crystal  system  functional  remark  result
α-cristobalite SiO2(101) with 4.9 single silanols per nm²  reaction Zr-O-H* + Hf(NMe2)4 → Zr-O-Hf(NMe2)3* + HNMe2 (next cycle's ligand exchange; following O-H* + ZrCl4 → O-ZrCl3* + HCl and then O-ZrCl3* + H2O → O-ZrCl2(OH)* + HCl and then O-ZrCl2(OH)* + H2O → O-ZrCl(OH)2* + HCl and then O-ZrCl(OH)2* + H2O → O-Zr(OH)3* + HCl; the grafted Zr is bonded to one O and one OH of the surface), 1.63 nm² cell  RPBE//r2SCAN+rVV10  r2SCAN+rVV10 missed its lab check on barriers; a lower path may exist  activation barrier (from the adsorbed state) 0.06 eV; transition-state energy (relative to the separated reactants) 0.29 eV; reverse barrier (from the adsorbed products) 0.99 eV; overall barrier (largest rise from any state to a later one, desorption included) 0.37 eV
otherwise H-saturated Si(001)(2×1)  reaction BH3(g) → BH2* + H* (dissociative adsorption) at neighbouring atoms of two dimers in one row (bare Si and bare Si), 2.36 nm² cell  r2SCAN+rVV10  this method missed its lab check on barriers; no saddle was found  activation barrier (from the start of the path) 0.00 eV